Crystal & Space group & Functional & Result \\
\hline
MgZr2N & R-3m & DFT (r2SCAN) & nearest neighbours (Zr–N) 2.26 Å; nearest neighbours (Mg–Zr) 3.24 Å \\
TlGaUBr6 & P-31c & r²SCAN+U & nearest neighbours (U–Br) 2.80 Å; nearest neighbours (Ga–Br) 3.09 Å; nearest neighbours (Tl–Br) 3.34 Å \\
CaAg2Au4Sn & R-3m & DFT (r2SCAN) & nearest neighbours (Au–Sn) 2.80 Å; nearest neighbours (Ag–Au) 2.87 Å; nearest neighbours (Ca–Au) 2.99 Å \\
Sc5Cu2Te & I4/mcm & DFT (r2SCAN) & nearest neighbours (Sc–Cu) 2.69 Å; nearest neighbours (Sc–Te) 2.97 Å \\
Hf2TiNi3PdAs4 & Pm & DFT (r2SCAN) & nearest neighbours (Ni–As) 2.33 Å; nearest neighbours (Pd–As) 2.50 Å; nearest neighbours (Ti–As) 2.54 Å; nearest neighbours (Hf–As) 2.71 Å \\
Sc3Mg12Zr & P4/mmm & DFT (r2SCAN) & nearest neighbours (Mg–Mg) 3.08 Å; nearest neighbours (Mg–Zr) 3.08 Å; nearest neighbours (Sc–Mg) 3.08 Å \\
MnGeOS & Pbca & DFT (r2SCAN) & nearest neighbours (Ge–O) 1.90 Å; nearest neighbours (Mn–O) 2.15 Å; nearest neighbours (Ge–S) 2.36 Å \\
Cs3SbBr7 & P4/mbm & r²SCAN+rVV10 & nearest neighbours (Sb–Br) 2.67 Å; nearest neighbours (Cs–Br) 3.57 Å \\
Pd3Ag & Imm2 & DFT (r2SCAN) & nearest neighbours (Ag–Ag) 2.77 Å; nearest neighbours (Pd–Pd) 2.77 Å \\
barium zinc orthosilicate & Cm & DFT (r2SCAN) & nearest neighbours (Si–O) 1.63 Å; nearest neighbours (Zn–O) 1.92 Å; nearest neighbours (Ba–O) 2.59 Å \\
C13H12ClN3O3 & Cc & r²SCAN+rVV10 & nearest neighbours (C–Cl) 1.74 Å \\
Sr2IrSn8 & P4/mmm & DFT (r2SCAN) & nearest neighbours (Ir–Sn) 2.82 Å; nearest neighbours (Sn–Sn) 2.99 Å; nearest neighbours (Sr–Sn) 3.37 Å \\
Mg2In3Bi & P-1 & DFT (r2SCAN) & nearest neighbours (Mg–Bi) 2.96 Å; nearest neighbours (In–In) 2.98 Å; nearest neighbours (Mg–In) 3.01 Å \\
CaPtAl5 & P4/mmm & DFT (r2SCAN) & nearest neighbours (Pt–Al) 2.56 Å; nearest neighbours (Al–Al) 2.75 Å; nearest neighbours (Ca–Al) 2.98 Å \\
SrCaZnSi3 & Fmmm & DFT (r2SCAN) & nearest neighbours (Si–Si) 2.33 Å; nearest neighbours (Zn–Si) 2.35 Å; nearest neighbours (Ca–Si) 3.21 Å; nearest neighbours (Sr–Zn) 3.28 Å \\
K4NiPd3O8 & C2/m & r²SCAN+U & nearest neighbours (Pd–O) 2.02 Å; nearest neighbours (Ni–O) 2.08 Å; nearest neighbours (K–O) 2.45 Å \\
C2H8CdCl2N4S2 & Pmn2_1 & r²SCAN+rVV10 & nearest neighbours (N–H) 1.01 Å; nearest neighbours (C–N) 1.32 Å; nearest neighbours (C–S) 1.72 Å; nearest neighbours (H–Cl) 2.23 Å; nearest neighbours (Cd–S) 2.51 Å \\
AcHCl2 & P21/m & DFT (r2SCAN) & nearest neighbours (Ac–H) 2.47 Å; nearest neighbours (H–Cl) 2.83 Å; nearest neighbours (Ac–Cl) 3.02 Å \\
Li4RaAs2 & R-3m & DFT (r2SCAN) & nearest neighbours (Li–As) 2.62 Å; nearest neighbours (Ra–As) 3.52 Å \\
SrPd2Zn & R-3m & DFT (r2SCAN) & nearest neighbours (Pd–Zn) 2.57 Å; nearest neighbours (Sr–Pd) 3.19 Å; nearest neighbours (Sr–Zn) 3.28 Å \\
MgNi2Ge2 & I4/mmm & DFT (r2SCAN) & nearest neighbours (Ni–Ge) 2.32 Å; nearest neighbours (Mg–Ge) 3.02 Å \\
SrVMnP2 & I-4m2 & DFT (r2SCAN) & nearest neighbours (Mn–P) 2.41 Å; nearest neighbours (V–P) 2.41 Å; nearest neighbours (Sr–P) 3.27 Å \\
La2HfO5 & Cmcm & DFT (r2SCAN) & nearest neighbours (Hf–O) 2.03 Å; nearest neighbours (La–O) 2.33 Å \\
LiBi2PtO6 & P2_1/c & DFT (r2SCAN) & nearest neighbours (Pt–O) 1.99 Å; nearest neighbours (Li–O) 2.08 Å; nearest neighbours (Bi–O) 2.28 Å \\